[r²SCAN ΔSCF on r²SCAN+rVV10 geometries] dimerized Si(100) (2×1) fully covered by OH/H pairs, one per dimer, with the OH groups in line along one side of the row, C atom (in C6H18N3Sn; bonded to 3 H and N; one of 6 alike) of the adsorbed product of the step O-H* + Sn(NMe2)4 → O-Sn(NMe2)3* + HNMe2, at a coverage of 0.85/nm² (remark: its lab check passed, but had no case like this; the surface is metastable, as it has a lower form; the product may have lower forms): core-level C 1s binding energy (from the vacuum level of the adsorbate-free surface, calibrated to one measured line) = 290.64 eV
[RPBE ΔSCF on r²SCAN+rVV10 geometries] bare Mo(110) slab, C atom (in C8H20N2Si; bonded to H, N and C, and to 3 Mo of the surface) of reacted SiH2(NEt2)2 (split into C8H21N2Si (on Mo) and H (on Mo)), at a coverage of 0.65/nm² (remark: its lab check passed, but had no case like this; other products may be lower): core-level C 1s binding energy (from the Fermi level, calibrated to one measured line) = 285.24 eV
[HSE06 ΔSCF on r²SCAN+rVV10 geometries] bare GaAs(110), C atom (bonded to 3 H and Pt; C-Pt 2.03 Å) of intact adsorbed Pt(MeCp)Me3, coverage 0.74 per nm² (remark: its lab check passed, but had no case like this; partly dissociated, with a bond stretched by over 18%; less sure, as electrons probably drifted into a level that the hole pulls down): core-level C 1s binding energy (from the vacuum level of the adsorbate-free surface, calibrated to one measured line) = 289.62 eV
[PBEsol ΔSCF on r²SCAN+rVV10 geometries] hydroxylated bixbyite In₂O₃(111) surface with 3.4 bridging OH groups per nm², C atom (in C2H6In; bonded to 3 H and In; C-In 2.17 Å) of the adsorbed product of the step O-H* + InMe3 → O-InMe2* + CH4, at a coverage of 0.56/nm² (remark: its lab check passed, but had no case like this; the product may have lower forms): core-level C 1s binding energy (from the vacuum level of the adsorbate-free surface, calibrated to one measured line) = 288.43 eV
[HSE06 ΔSCF on r²SCAN+rVV10 geometries] α-cristobalite SiO2(101) with 4.9 OCH3 per nm², C atom (in CH3; bonded to 3 H, and to C of the surface) of reacted InMe3 (split into C2H6In (on O) and C2H6 (with CH3 from the slab, with no bond to the surface)), coverage 0.61 per nm² (remark: its lab check passed, but had no case like this; other products may be lower): core-level C 1s binding energy (from the vacuum level of the adsorbate-free surface, calibrated to one measured line) = 289.70 eV
[r²SCAN ΔSCF on r²SCAN+rVV10 geometries] hydroxylated monoclinic HfO2(-111), with 2.3 terminal OH and 2.3 bridging OH per nm², C atom (in C4H10Ga; bonded to 3 H and C; 1.4 Å above the adsorbate-free surface's top heavy atom) of the adsorbed product of the step O-H* + GaEt3 → O-GaEt2* + C2H6, coverage 0.76 per nm² (remark: its lab check passed, but had no case like this; the product may have lower forms): core-level C 1s binding energy (from the vacuum level of the adsorbate-free surface, calibrated to one measured line) = 289.77 eV
[HSE06 ΔSCF on r²SCAN+rVV10 geometries] clean wurtzite ZnO(101̄0), C atom (in C2H6N; bonded to 3 H and N; one of 2 alike) of the adsorbed product of the step SiH(NMe2)3 → SiH(NMe2)2* + NMe2*, at a coverage of 0.75/nm² (remark: its lab check passed, but had no case like this; the product may have lower forms): core-level C 1s binding energy (from the vacuum level of the adsorbate-free surface, calibrated to one measured line) = 290.14 eV
[r²SCAN ΔSCF on r²SCAN+rVV10 geometries] bare β-Si3N4(10-10), C atom (bonded to H and 2 C; one of 5 alike) of intact adsorbed aniline, coverage 0.76 per nm² (remark: its lab check passed, but had no case like this; at best metastable, as a reacted form is lower; a bond of the surface opens; less sure, as electrons probably drifted into a level that the hole pulls down): core-level C 1s binding energy (from the vacuum level of the adsorbate-free surface, calibrated to one measured line) = 291.46 eV
[HSE06 ΔSCF on r²SCAN+rVV10 geometries] bare AlN(101̄0) surface, C atom (bonded to O and W; C-O 1.21 Å, C-W 1.95 Å; one of 2 alike) of intact adsorbed W(CO)6, at a coverage of 1.08/nm² (remark: its lab check passed, but had no case like this; at best metastable, as a reacted form is lower; a bond of the surface opens; less sure, as electrons probably drifted into a level that the hole pulls down): core-level C 1s binding energy (from the vacuum level of the adsorbate-free surface, calibrated to one measured line) = 290.97 eV
[HSE06 ΔSCF on r²SCAN+rVV10 geometries] clean β-Ga₂O₃(010) slab, C atom (in C2H5; bonded to 2 H and C, and to Ga of the surface) of reacted ZnEt2 (split into C2H5Zn (on Ga and O) and C2H5 (on Ga)), at a coverage of 0.73/nm² (remark: its lab check passed, but had no case like this; the surface is metastable, as it has a lower form; other products may be lower): core-level C 1s binding energy (from the vacuum level of the adsorbate-free surface, calibrated to one measured line) = 289.48 eV
[HSE06 ΔSCF on r²SCAN+rVV10 geometries] ZrO₂(1̄11) (monoclinic, hydroxylated, bridging OH at 4.5 nm⁻²), C atom (bonded to 2 H, C and Al; C-C 1.54 Å, C-Al 1.98 Å) of intact adsorbed AlEt3, at a coverage of 0.75/nm² (remark: its lab check passed, but had no case like this; a bond of the surface opens): core-level C 1s binding energy (from the vacuum level of the adsorbate-free surface, calibrated to one measured line) = 287.64 eV
[RPBE ΔSCF on r²SCAN+rVV10 geometries] Ru(0001), with a quarter layer of O in hcp hollows (2×2), C atom (in C13H17HfO; bonded to 3 H and O) of reacted Hf(MeCp)2Me(OMe) (split into C13H17HfO (on O) and CH3 (on Ru)), coverage 0.57 per nm² (remark: its lab check passed, but had no case like this; other products may be lower): core-level C 1s binding energy (from the Fermi level, calibrated to one measured line) = 285.98 eV